DFT results

Within HSE06, Na migration by the interstitial mechanism in BAs in F-43m (zinc-blende, charge +1) is found to have a migration barrier (in all three dimensions) of 1.99 eV.